Task: estimate the r²SCAN+rVV10 result for a free-standing (-111) film of 5 cation layers cut from monoclinic (P21/c) Hf0.5Zr0.5O2 (Hf and Zr in alternate planes, with 3 H2O taken up on each face per 44 Å² cell) (remark: this method missed its lab check).
Answer: γ_surf (mean of both faces, relative to the crystal and free H2O at 0 K) -0.1 J/m2 and total-energy change on adsorption per H2O added to the pristine slab (negative if stabilizing) -1.373 eV

Q: What does one-shot HSE06 on r²SCAN+rVV10 orbitals and geometries give for a free-standing (011) film of 8 cation layers cut from monoclinic (P21/c) HfO2 (with 3 × (O added as a peroxide) on each face per 37 Å² cell) (remark: not checked against measurements)?
A: The γ_surf (mean of both faces, relative to the crystal and free O2 at 0 K) is 2.6 J/m2, the relative energy ΔE taking the bulk m-phase (P21/c) and isolated O2 at 0 K as zero is 759.4 meV per cation, the peroxide formation energy per added O, referenced to the clean slab and O2 (negative = exothermic) is 0.773 eV and the IP − IP_bare (each from the bulk valence band edge and averaged over both faces) is 1.99 eV.

Task: estimate the PBEsol on r²SCAN+rVV10 geometries result for an unsupported 5-cation-layer ZrO2 (101) slab cleaved from the tetragonal P42/nmc phase (indexing cell: 3.6 × 3.6 × 5.2 Å, surface substitution: 3 O by 2 N, substitutions per face: 1 per 45 Å² cell) (remark: not checked against measurements; it may have no barrier to the lower form; only metastable).
Answer: γ_surf (mean of both faces, relative to the crystal and free NH3 and H2O at 0 K) 2.7 J/m2, energy with respect to the bulk monoclinic (P21/c) phase and isolated NH3 and H2O molecules at 0 K 852.0 meV per cation, ΔE per 3 O → 2 N substitution (vs. bare film, NH3 in, H2O out, negative if favorable) 4.353 eV and unsigned vacuum potential jump ΔV_vac between opposite faces 0.33 eV